Task: estimate the optB88-vdW result for BaCaZnNSb (space group P2_1/m) (remark: doubtful: it includes the strain energy of another functional's geometry).
Answer: energy of mixing ΔE_mix (reference states: Ca2ZnNSb and Ba2ZnNSb, both in space group P21/m) -13.03 meV/atom